Simulation summary

crystal; case; method; remark; result
amorphous Al2O3 with 7.2 OH per nm²; "C atom (bonded to 3 H and Al; one of 3 alike) of intact adsorbed AlMe3, coverage 0.90 per nm²"; PBEsol ΔSCF on r2SCAN+rVV10 geometries; "not checked against measurements; one small patch, and a learned potential made the glass; the surface is metastable, as it has a lower form; at best metastable, as a reacted form is lower; a bond of the surface opens"; core-level C 1s binding-energy shift (relative to C bonded to 3 H and Al in gaseous AlMe3) -1.61 eV
hydroxylated monoclinic HfO2(-111) surface (2.3 terminal OH/nm², 2.3 bridging OH/nm²); "C atom (in C9H21O3Ti; bonded to 3 H and C; one of 6 alike) of the adsorbed product of the step O-H* + Ti(OiPr)4 → O-Ti(OiPr)3* + iPrOH, coverage 0.76 × 10¹⁴ cm⁻²"; r2SCAN ΔSCF on r2SCAN+rVV10 geometries; "not checked against measurements; the product may have lower forms"; "core-level C 1s binding-energy shift (relative to C bonded to 3 H and C in gaseous Ti(OiPr)4) -0.42 eV; initial-state part of the C 1s shift (relative to C bonded to 3 H and C in gaseous Ti(OiPr)4) 0.49 eV; final-state (screening) part of the C 1s shift (relative to C bonded to 3 H and C in gaseous Ti(OiPr)4) -0.91 eV"